At the r2SCAN on r2SCAN+rVV10 geometries level, a surface N atom (bonded to 2 H and Si, and to Ga of the adsorbate; donating an H bond to N; level with the adsorbate-free surface's top heavy atom) beside the adsorbed product of the step N-GaEt2* + NH3 → N-GaEt(NH2)* + C2H6 (earlier: GaEt3 binds at N-H and loses Et as C2H6) on β-Si3N4(0001) (6.0 NH2/nm², 6.0 NH/nm²) (coverage 0.67 per nm²) (remark: the product may have lower forms) shows a N Bader charge (ground state) of -1.61 e and a Bader charge on N in the core-hole state, including the charge of the hole of -1.44 e.